| crystal | symmetry | case | theory | remark | surface formation energy [J m-2] |
|---|---|---|---|---|---|
| tetragonal Ir8Cu(100) | #139 | t_film = 4.0 Å | r2SCAN+SOC | doubtful: it includes the strain energy of another functional's geometry | 2.97 |